Simulation summary

| crystal | symmetry | system | method | remark | surface energy γ [J/m^2] |
|---|---|---|---|---|---|
| CdAs2 (cadmium diarsenide) | P41212 | (001) slab, thickness t = 15.4 Å | PBEsol | - | 0.3 |
| Ga2PdCaGe | I4mm | (100) slab, thickness t = 8.2 Å | HSE06 | doubtful: it includes the strain energy of another functional's geometry | 0.9 |
| ZnRhIrSi | F-43m | (110) slab, thickness t = 10.4 Å | optB86b-vdW | doubtful: it includes the strain energy of another functional's geometry | 1.4 |
| Mg2B | C2/m | (010) slab, thickness t = 9.4 Å | LDA | doubtful: it includes the strain energy of another functional's geometry | 1.4 |
| Al4CuNi | P-3m1 | (10-10) slab, thickness t = 4.9 Å | MS0 | doubtful: it includes the strain energy of another functional's geometry | 1.2 |
| AgBO2 (silver metaborate) | I-42d | (110) slab, thickness t = 14.8 Å | r2SCAN | - | 0.4 |
| BaNiSnGe2 | I4mm | (100) surface, 6.9 Å film | SevenNet-0 (machine-learned potential) | - | 0.4 |
| Al3Cr2 | P4132 | (001) slab, thickness t = 9.7 Å | SevenNet-0 (machine-learned potential) | - | 1.7 |
| Mo6WNb2 | C2/m | (001) slab, thickness t = 9.8 Å | HSE06 | doubtful: it includes the strain energy of another functional's geometry | 3.3 |
| ZrCu2F8 | I422 | (101) slab, thickness t = 9.4 Å | HSE06 | - | 0.4 |
| LiAgC2 | P-6m2 | (11-20) surface, 9.4 Å film | HSE06 | - | 0.2 |
| ZnHf2Si | P21/m | (010) slab, thickness t = 9.2 Å | r2SCAN | - | 2.2 |
| ZnRhScMg | F-43m | (110) slab, thickness t = 9.0 Å | PBEsol | - | 1.3 |
| InScYN3 | Pmmn | (010) slab, thickness t = 11.8 Å | r2SCAN | - | 1.0 |
| VAgSrTe3 | P21/m | (010) slab, thickness t = 6.3 Å | MACE-MPA-0 (machine-learned potential) | - | 0.4 |
| Sn2AuPdSr | P4/nmm | (100) slab, thickness t = 9.3 Å | r2SCAN | - | 0.8 |
| VYN2 | P63/mmc | (11-20) slab, thickness t = 6.1 Å | r2SCAN | - | 1.9 |
| Ru2CeP2 | I4/mmm | (100) slab, thickness t = 4.0 Å | PBEsol | - | 1.7 |
| PdSe2 (palladium diselenide) | Pa-3 | (010) slab, thickness t = 9.0 Å | optB88-vdW | doubtful: it includes the strain energy of another functional's geometry | 0.3 |
| Pd6Y2B | R-3m | (0001) slab, thickness t = 13.9 Å | PET-MAD-S 1.6 (machine-learned potential) | doubtful | 1.3 |
| Al2Y4O | I4/mmm | (100) slab, thickness t = 6.8 Å | r2SCAN+rVV10 | - | 1.3 |
| ScZr2Ni2 | P4/mbm | (101) surface, 10.4 Å film | HSE06 | doubtful: it includes the strain energy of another functional's geometry | 1.8 |
| IrLaGe | P63/mmc | (11-20) slab, thickness t = 6.4 Å | HISS | doubtful: it includes the strain energy of another functional's geometry | 1.4 |
| BaMg | P4/mmm | (110) surface, 12.2 Å film | HSE12s | doubtful: it includes the strain energy of another functional's geometry | 0.4 |